Simulation summary

MACE-MPA-0 (machine-learned potential) run on Mn4C5 [#87] finished: volume = 8 Å³/atom